Simulation summary

amorphous In-Ga-O with In:Ga = 2:1, In atom (bonded to 5 O at 2.08 to 2.16 Å), defect-free, quenched sample 7; LAK on r²SCAN geometries (remark: such values missed their lab check, which had only other elements; a learned potential made the glass); ¹¹⁵In C_Q: 117 MHz
amorphous In-Ga-Zn oxide (In:Ga:Zn = 3:2:1), In atom (bonded to 6 O at 2.11 to 2.24 Å), defect-free, quenched sample 8; LAK on r²SCAN geometries (remark: such values missed their lab check, which had only other elements; a learned potential made the glass); ¹¹⁵In C_Q: -96 MHz